DFT results

We ran DFT-PBEsol on Mg2ZnSn2 [P2/c, No. 13] and found that its cell length a is 6.772 Å, its b is 6.165 Å, its c-axis lattice parameter is 6.235 Å, its mass density is 5.000 g cm⁻³, its average nearest-neighbor distance is 2.745 Å and its cell angle beta (conventional cell) is 116.3 deg.